Calculations on AuPdIn8 (space group C222) with rSCAN (remark: doubtful: the k-mesh, or the interpolation on it, may be too coarse) yield a mean density of states in a window of roughly ±0.2 eV centred on E<sub>F</sub> of 0.434 states/eV per atom. Calculations on BiAlCa<sub>3</sub>Ba<sub>3</sub>O<sub>2</sub> (space group P-4m2, no. 115) with PBE (remark: doubtful) yield a mean density of states in a window of roughly ±0.2 eV centred on E<sub>F</sub> of 0.224 states/eV per atom. With r²SCAN, we obtain for Hf<sub>4</sub>CN<sub>2</sub> (space group I-4m2, no. 119) (uniaxial [110] strain of -1.5%) a mean density of states in a window of roughly ±0.2 eV centred on E<sub>F</sub> of 0.524 states/eV per atom, an energy relative to the unstrained structure of 2.420 meV atom⁻¹ and a uniaxial normal stress (compression negative) of -3.907 GPa. Calculations on TaTiSi2 (space group Cmmm) (-1% biaxial strain in the (001) plane) with r²SCAN yield a mean density of states in a window of roughly ±0.2 eV centred on E<sub>F</sub> of 0.470 states/eV per atom.